Calculated properties

Calculations on the (010) surface of In4GaTe3Se2 (R3m) (4.2 Å film) with r2SCAN yield a work function of 4.65 eV.
Calculations on the (001) surface of TaW3Mo8 (Immm) (9.4 Å film) with WC yield a work function of 3.61 eV.
With HSE06, we obtain for a (111)-oriented surface of ZrCd3 intermetallic (Pm-3m) (15.0 Å slab) a work function of 3.84 eV.
With r2SCAN, we obtain for a (010)-oriented surface of AuTe2Cl (Cm) (6.0 Å slab) a work function of 5.46 eV.
Calculations on a (010)-oriented surface of strontium aluminum silicide (Sr3Al2Si2) (Immm) (9.5 Å slab) with HSE06 yield a work function of 3.23 eV.
With PBEsol, we obtain for a (010) thin film of Sc3As2S (ca. 8 Å thick) a work function of 3.59 eV.
Calculations on a (110)-oriented surface of vanadium chromium manganese germanide (VCrMnGe) (F-43m) (4.1 Å slab) with r2SCAN (remark: doubtful) yield a work function of 4.37 eV.
With HSEsol, we obtain for a (100)-oriented surface of CdIn2GeAs4 (I-42m) (15.1 Å slab) a work function of 4.01 eV.
Calculations on a nanosheet of Hf2TaS4Se2 (C2/m) (layer count 3) with vdW-DF-cx yield a work function of 5.28 eV.
With LDA, we obtain for a (11-20)-oriented surface of Ag2GaAl4 intermetallic (R-3m) (4.5 Å slab) a work function of 4.44 eV.
Calculations on a (110)-oriented surface of LaYInGa intermetallic (F-43m) (7.9 Å slab) with HSE06 yield a work function of 3.53 eV.
With HISS, we obtain for the (100) surface of CaMnRuSi2 (I-4m2) (4.0 Å film) a work function of 3.49 eV.